Within PBEsol+DMFT, MnFeCoNi5 [Amm2] is found to have a largest lasting moment of a d shell in the paramagnet of 3.413 μB and a largest instantaneous moment of a d shell of 3.601 μB.
BiCrO3 [Pm-3m] was studied in PBEsol+DMFT (remark: not the ground state), where its largest lasting moment of a d shell in the paramagnet equals 2.852 μB and its largest instantaneous moment of a d shell equals 3.006 μB.
Within PBEsol+DMFT, CoGeLaN [P4/nmm] is found to have a largest lasting moment of a d shell in the paramagnet of 0.174 μB, a largest instantaneous moment of a d shell of 1.399 μB and a mass enhancement of the quasiparticles of 1.288.
Co3Nb [I4/mmm] was studied in PBEsol+DMFT, where its largest lasting moment of a d shell in the paramagnet equals 0.434 μB, its largest instantaneous moment of a d shell equals 1.727 μB and its mass enhancement of the quasiparticles equals 1.648.
Within PBEsol+DMFT, BaO6RhTe [P312] is found to have a largest lasting moment of a d shell in the paramagnet of 0.806 μB and a largest instantaneous moment of a d shell of 1.410 μB.
Within PBEsol+DMFT, MnCoGe [I4mm] is found to have a largest lasting moment of a d shell in the paramagnet of 2.427 μB and a largest instantaneous moment of a d shell of 2.905 μB.
As2V3 [P4/m] was studied in PBEsol+DMFT, where its largest lasting moment of a d shell in the paramagnet equals 1.151 μB, its largest instantaneous moment of a d shell equals 2.173 μB and its mass enhancement of the quasiparticles equals 1.757.
HfPTi [P-62m] was studied in PBEsol+DMFT, where its largest lasting moment of a d shell in the paramagnet equals 0.192 μB, its largest instantaneous moment of a d shell equals 1.635 μB and its mass enhancement of the quasiparticles equals 1.136.
Within PBEsol+DMFT, IrNi7 [Fm-3m] is found to have a largest lasting moment of a d shell in the paramagnet of 0.455 μB, a largest instantaneous moment of a d shell of 1.049 μB and a mass enhancement of the quasiparticles of 1.974.
ScVTa2O8 [P2] (-3% biaxial strain in the (001) plane) was studied in PBEsol+DMFT, where its largest lasting moment of a d shell in the paramagnet equals 1.940 μB and its largest instantaneous moment of a d shell equals 2.142 μB.
NbCu7 [Fm-3m] (+0.8% biaxial strain in the (001) plane) was studied in PBEsol+DMFT, where its largest lasting moment of a d shell in the paramagnet equals 1.083 μB and its largest instantaneous moment of a d shell equals 2.033 μB.
TiMnIrPt [Pmmm] (on the lattice of TiMnCoPt) was studied in PBEsol+DMFT, where its largest lasting moment of a d shell in the paramagnet equals 2.498 μB and its largest instantaneous moment of a d shell equals 2.961 μB.